DFT results

| formula | symmetry | case | method | remark | result | observed |
|---|---|---|---|---|---|---|
| CoAl2 | P4/mmm | Ge(Al), substitution level 1/16 | HSE06 hybrid DFT | - | density of states within about 0.4 eV of the Fermi energy 0.324 states/eV per atom | - |
| SnSi6 | C2/m | Sn(Si)⁰ (site 5 of 6), Sn-rich environment, 42 atoms per supercell | MACE-MPA-0 (machine-learned potential) | - | defect formation energy 0.4 eV | - |
| MgY2Ag | Fm-3m | - | HSE06 hybrid DFT | - | density of states within about 0.4 eV of the Fermi energy 0.708 states/eV per atom | - |
| Sc2AlSi2 | P4/mbm | (100) surface, 13.1 Å film | r²SCAN+rVV10 | - | E_vac − EF 3.6 eV | - |
| Mg3V2O8 | Cmce | Ti substituting for V, 1 in 4 | r2SCAN meta-GGA | - | calculated maximum gap around the Fermi energy 3.174 eV | undoped Mg3V2O8 (Cmce): optical gap 3.85 eV (fundamental absorption boundary, optical absorption) |
| VMo | Pmmn | - | vdW-DF3-opt1 | doubtful: it includes the strain energy of another functional's geometry | E_f -0.1 eV atom⁻¹ | - |
| V5Ga2Si | I4/mcm | - | PET-MAD-S 1.6 (machine-learned potential) | - | Hill shear modulus 101.3 GPa; Young's modulus (Voigt–Reuss–Hill average) 254.2 GPa; elastic constant C11 356.6 GPa; elastic constant C12 70.50 GPa; elastic constant C13 106.8 GPa; elastic constant C33 273.6 GPa | - |
| Mg3HfTi2N6 | C2/m | (010)-oriented surface, thickness t = 4.6 Å | DFT (PBEsol) | - | surface energy 2.9 J/m² | - |
| Pd2CuAl | I4/mmm | - | r2SCAN meta-GGA | - | density of states within about 0.2 eV of the Fermi energy 0.232 states/eV per atom; ⟨vF⟩ 10.32 10⁵ m/s | - |
| K2TlPO4 | Imm2 | - | r²SCAN+D4 | doubtful | me* 1.12 m_0 | - |
| InAl2P2Sb | I-4m2 | (100)-oriented surface, thickness t = 6.2 Å | sX-LDA | doubtful: it includes the strain energy of another functional's geometry | surface energy 0.9 J/m² | - |
| Ta3Mo3C4N2 | P2 | - | DFT (PBEsol) | - | mean atomic volume 11 A^3/atom | - |
| MgAgZn2 | I4/mmm | Al(Zn), substitution level 1/16 | SOGGA | - | density of states within about 0.4 eV of the Fermi energy 0.279 states/eV per atom | - |
| In2Ga2Te3S | Fmm2 | - | MS1 | doubtful: the cell and its end members may not have kept one structure | mixing enthalpy with respect to I4/mcm InGaTe2 and I4/mcm InGaS2 12.43 meV/atom | - |
| MgHgTe2 | P-4m2 | V(Te)⁰, vs. pure elements, 32 atoms/cell | AM05 | doubtful: it includes the strain energy of another functional's geometry | defect formation energy 2.2 eV | - |
| TiCu2Al | P63/mmc | (10-10)-oriented surface, thickness t = 3.5 Å | HSE06 hybrid DFT | doubtful: it includes the strain energy of another functional's geometry | surface energy 2.1 J/m² | - |